Simulation summary

cubic YRu [Pm-3m] / r2SCAN / modulus of rigidity 50.3 GPa / Young's modulus of elasticity 132 GPa / Poisson's coefficient ν 0.31 / calculated density 8.09 g/cc / bulk modulus B 119 GPa / universal anisotropy 0.53
EuZnIO6 [P312] / HSE06 / theoretical electronic band gap 2.68 eV
monoclinic C7H5O2Cl [P21] / r2SCAN+rVV10 / average volume of carbon atoms by Bader partitioning 9.4 Å³ / average volume of hydrogen atoms by Bader partitioning 5.1 Å³ / average volume of oxygen atoms by Bader partitioning 17.3 Å³ / average volume of chlorine atoms by Bader partitioning 28.4 Å³
LaRu2Zn2B [P4/mmm] / r2SCAN / 450 nm reflectance 47 % / 550 nm reflectance 48 % / 633 nm reflectance 47 % / 650 nm reflectance 47 %
tetragonal YScPd2 [P4/mmm] / r2SCAN / wavelength at the reflectance minimum 400 nm / dip reflectivity R_dip 21 %
orthorhombic Ag2SiO3 [P212121] / r2SCAN shifted to the HSE06 gap / refractive index extrapolated to infinite wavelength 2.01 / high-frequency dielectric constant ε∞ 4.04 / real refractive index (589 nm) 2.10 / zero-frequency electronic birefringence Δn(0) 0.019 / birefringence at 589 nm 0.050 / energy at which direct absorption first reaches 1 per micrometre 2.51 eV
monoclinic HI2 [C2/m] / r2SCAN+rVV10 / ε″ (interband, 3 eV) 4.7 / ε″ (interband, 5 eV) 0.14
tetragonal MnAgZn6 [P4/mmm] / r2SCAN / ε″ (interband, 3 eV) 14 / ε″ (interband, 5 eV) 5.0